Calculations on Si0.5Ge0.5(100)-(2×1) with one H per dimer atom, after Cl substitution of 6.5 H per nm² (1.23 nm² cell) with r2SCAN+rVV10 (remark: from a provisional projection; one random arrangement of the alloy) yield a mean Cl-Si ICOHP for added Cl bonded to 1 Si of -7.47 eV and a mean Cl-Si bond order (ICOBI) for added Cl bonded to 1 Si of 0.94.
Calculations on an O vacancy near the interface of amorphous Al2O3 on bixbyite In2O3(001) (0.0 Å into the bixbyite In2O3 from interface 1, total charge 0, reaction: the O vacancy + H2 → 2 H on its cations) with r2SCAN (remark: one path at one site in one model; not checked against measurements) yield an EIS relative to neutral site + H2(g) of 0.27 eV, a relative energy of the transition state (zero: separated neutral site and H2 gas molecule) of 1.09 eV and an EFS − E(site⁰) − E(H2, gas) of 0.14 eV.
With ωB97X-D3(BJ), we obtain for gaseous NF3⁺ (doublet, cation of: nitrogen trifluoride) a N–F distance (center to ligand) of 1.279 angstrom and a θ(F–N–F) of 114 °.
With PBE0-D3(BJ), we obtain for gaseous HfF4(thf) (thf: tetrahydrofuran) a distance from the central Hf to the ligand F atom of 1.912 angstrom, a distance from the central Hf to the ligand O atom of 2.298 angstrom, a q_IAO of the central Hf of 1.91 e and a Q_Bader of the central Hf of 2.83 e.
Calculations on an ordered monolayer of the phosphonic acid C12H11O3P (R-PO(OH)2 → RPO3H* + H*, R = biphenyl-4-yl, H* on a surface anion) on pristine Cu2O(111) (3.23 molecules per nm², 1 per cell) with BEEF-vdW on rev-vdW-DF2 geometries (remark: not checked against measurements; a non-stoichiometric surface may be more stable; includes a rearrangement of the surface) yield a monolayer formation energy per molecule from the uncoated substrate and the vapor (negative values favorable) of -2.54 eV.
With r2SCAN+rVV10//rev-vdW-DF2, we obtain for the SiHOH* fragmentation step giving OH* + SiH* on an Ru(0001) slab (remark: not checked against measurements; a bond is so stretched that an adsorbate may be little more than its pieces) a ΔE of reaction with adsorbates at infinite separation of 0.90 eV.
With r2SCAN+rVV10, we obtain for the reaction Si-H + HF → Si-F + H2 of one molecule with one Si-H bond in hydrogenated amorphous silicon carbide (a-SiC:H, 42 at.% H, Si40C44H60 cell) (at one 1.51 Å bond picked as typical, with the attacked Si bonded to 1 H and 3 C, and the leaving H to 1 Si) (remark: barely checked against measurements; the glass is a bond-switching model; probably about 0.2 eV too low, to judge by coupled cluster on molecules) a transition state energy ETS (referenced to the free gas and pristine glass) of 1.22 eV and a transition-state energy above the molecule's lowest state beside the bond of 1.59 eV.
With RPBE, we obtain for Al substituting for Co at the Σ3 (112)[1-10] symmetric tilt grain boundary in fluorite CoSi2 (0.96 solute atoms per nm²) (remark: not checked against measurements) a segregation energy relative to the equivalent site in bulk CoSi2 (negative if bound), most stable site of -0.56 eV.
With HSE06 on r2SCAN geometries, we obtain for an In atom (with a share of the trapped electrons; neighbours O at 2.13, 2.13 and 2.22 Å; nearest metal Zn at 2.64 Å; 1.95 Å from the defect) at an O vacancy holding one H (charge -1; as H on metal; the missing O was bonded to 1 In, 1 Ga and 1 Zn; nearest metals In at 2.0 Å, Zn at 2.0 Å, Ga at 2.0 Å, Ga at 3.0 Å and Zn at 3.7 Å) in low-density amorphous InGaZnO4 (4.75 g/cm³) (remark: such values missed their lab check, which had only other elements; a learned potential made the glass; it may ionize in a larger cell; metals trap two of the electrons, and in HSE06 such forms are almost never as stable as charge +1) a C_Q(¹¹⁵In) of -318 MHz and a ηQ of 0.38.
With ωB97M-V//ωB97X-D3(BJ), we obtain for gaseous InCl2(OH) (name: dichloro(hydroxo)indium) (remark: not checked against measurements) an ionization energy without geometry relaxation of 11.69 eV, an adiabatic ionisation energy of 10.62 eV, a vertical electron affinity (VEA) of 0.81 eV, an adiabatic electron affinity EA_ad of 2.09 eV and a first VDE of the corresponding monoanion of 3.21 eV.
Calculations on the CoO/Co(0001) adsorption system with detailed balance with unit sticking on rev-vdW-DF2 (remark: this method missed its lab check on binding energies) yield a log10 of the rate constant for desorption in s⁻¹ at 200 °C of -31.0, a log10 of the rate constant for desorption in s⁻¹ at 300 °C of -22.6 and a log10 of the rate constant for desorption in s⁻¹ at 400 °C of -16.8.
Calculations on the neon–lead neutral-atom pair in isolation (lowest electronic state found) with scalar-relativistic r2SCAN yield a relative energy E_rel of the second-lowest vs. the lowest electronic configuration found at 0.25 Å of 0.39 eV, a relative energy E_rel of the second-lowest vs. the lowest electronic configuration found at 0.3 Å of 0.42 eV, a relative energy E_rel of the second-lowest vs. the lowest electronic configuration found at 0.35 Å of 0.18 eV, a relative energy E_rel of the second-lowest vs. the lowest electronic configuration found at 0.4 Å of 0.06 eV, a relative energy E_rel of the second-lowest vs. the lowest electronic configuration found at 0.45 Å of 0.80 eV and a relative energy E_rel of the second-lowest vs. the lowest electronic configuration found at 0.5 Å of 0.92 eV.
Calculations on the gas-phase dissociative electron attachment e⁻ + i-C3F7OCH3 → CH3OC(CF3)2⁻ + F (parent molecule: heptafluoroisopropyl methyl ether) with PBE0-D3(BJ)//ωB97X-D3(BJ) (remark: not checked against measurements) yield a thermodynamic threshold (T = 0 K) of 2.50 eV.
Calculations on W at the Mo position (W_Mo) in MoSi2 (space group I4/mmm) with RPBE on r2SCAN geometries (remark: not checked against measurements; may not be converged with the cell's size) yield a W impurity formation energy, referenced to bulk W and bulk Mo of 0.46 eV.
Calculations on an N atom (bonded to H and 2 Si, and to Mo of the surface) of intact adsorbed SiMe3(NHSiMe3) on uncovered (110) face of molybdenum (coverage 0.89 per nm²) with r2SCAN ΔSCF on r2SCAN+rVV10 geometries (remark: not checked against measurements) yield a core-level N 1s binding-energy shift (relative to N bonded to H and 2 Si in gaseous SiMe3(NHSiMe3), after adding the adsorbate-free surface's work function) of 0.01 eV, an initial-state part of the N 1s shift (relative to N bonded to H and 2 Si in gaseous SiMe3(NHSiMe3), after adding the adsorbate-free surface's work function) of 2.44 eV and a final-state (screening) part of the N 1s shift (relative to N bonded to H and 2 Si in gaseous SiMe3(NHSiMe3), after adding the adsorbate-free surface's work function) of -2.43 eV.
With ωB97M-V//ωB97X-D3(BJ), we obtain for the gas-phase EI fragmentation SiBr2I + e⁻ → [SiBr2]⁺ + I + 2e⁻ (remark: not checked against measurements) a thermodynamic threshold (T = 0 K) of 10.52 eV.
With B3LYP-D4/C-PCM, we obtain for the transition state in the aqueous oxidation of the Si-B bond of SiH2(OH)-BH3⁻ (a cluster model of boron-doped silicon) by HO2⁻ (3 further explicit waters, etchant at 1 mol/L, one-step oxidation; at this point: Si-O forms, B-O forms, Si-B breaks, O-O breaks and H transfer) (remark: continuum solvation is poor at so high a charge) a Si-B bond distance (bond to the leaving group) of 2.090 angstrom, a magnitude of the unstable-mode frequency of 544 1/cm, a length of the partially formed Si-O bond of 1.836 angstrom and a forming bond–leaving group bond angle of 81 °.
With PBEsol ΔSCF on r2SCAN+rVV10 geometries, we obtain for a C atom (in C6H17HfN2O; bonded to 3 H and N; 3.9 Å above the adsorbate-free surface's top heavy atom) of the adsorbed product of the step O-Hf(NEtMe)3* + H2O → O-Hf(NEtMe)2(OH)* + HNEtMe (earlier: Hf(NEtMe)4 binds at O-H and loses NEtMe as HNEtMe) on (101) surface of α-cristobalite SiO2 with a single-silanol density of 4.9 nm⁻² (coverage 0.61 per nm²) (remark: its lab check passed, but had no case like this; the product may have lower forms) an EB(C 1s) (adsorbate-free surface E_vac = 0, calibrated to one experimental line) of 290.60 eV.
With r2SCAN, we obtain for the hop of a single Mo impurity into an adjacent Ta vacancy in Ta (space group Im-3m) (2.86 Å jump with fractional vector 0.5, 0.5, 0.5) (remark: not checked against measurements) a migration energy Em of 0.93 eV.
Calculations on a Zn atom (bonded to 4 O; 2.60 Å from the defect) at an O vacancy holding one H (charge +1; as H on metal; the missing O was bonded to 3 In and 1 Zn; nearest metals In at 2.0 Å, In at 2.3 Å, In at 2.5 Å, Zn at 2.6 Å and Zn at 2.6 Å) in amorphous oxide of In and Zn in the atomic ratio 1:1 with HSE06 on r2SCAN geometries (remark: such values missed their lab check; a learned potential made the glass; the sign means little, as η is near 1) yield a ⁶⁷Zn quadrupolar coupling constant C_Q of -18.9 MHz.
With HSE06, we obtain for a silicon dangling bond (three carbon neighbors) with added fluorine near the interface between Al2O3 and the (0001) face of 4H-SiC (0.9 Å into the 4H-SiC from interface 1, the Si face, (0001), of 4H-SiC against Al2O3) (remark: one site in one model; the site was built around H, so may be tight; a lower structure may be missing; not checked against measurements) a binding energy (positive if bound) relative to interstitial F 4.8 Å into the 4H-SiC (Fermi level at the VBM of 4H-SiC) of 4.55 eV.
Calculations on the reaction In(HCOO)3* → In vacancy + In(HCOO)3(g) at a top In atom (originally bonded to 6 F) on InF3(01-12) (1.17 nm² cell) with HSE06-D3(BJ)//r2SCAN+rVV10 (remark: not checked against measurements; a state may be metastable) yield a desorption energy (E_des) of the etch product of 4.11 eV.
Calculations on the fragmentation of gaseous TaF3(NH2) into TaF3 and NH2⁻ upon electron capture with ωB97M-V//ωB97X-D3(BJ) (remark: not checked against measurements) yield a thermodynamic threshold (T = 0 K) of 2.99 eV.
With HSE06-D3(BJ)//r2SCAN+rVV10, we obtain for the reaction O-H* + O-MoO2Cl* → (O)2MoO2* + HCl (later ligand exchange; following O-H* + MoO2Cl2 → O-MoO2Cl* + HCl; the grafted Mo is bonded to one O of the surface) on Si(100)-(2×1) with each dimer carrying OH on one atom and H on the other, OH always on the same side of the row (1.18 nm² cell) (remark: not checked against measurements) an E_rxn to fully separated products of 0.76 eV, a reaction energy to the adsorbed products, before desorption of 0.51 eV and an energy needed to release the adsorbed product into the gas phase of 0.25 eV.